Calculated properties

compound	space group	theory	D$_{calc}$ [g/cm³]	cohesive energy (E$_{coh}$) [eV atom⁻¹]	electronic density of states at the Fermi level N(E$_F$) [per eV per atom]
hexagonal ordered Ta$_{0.5}$Nb$_{0.5}$C	#194	DFT-r2SCAN	11.09	8.09	0.174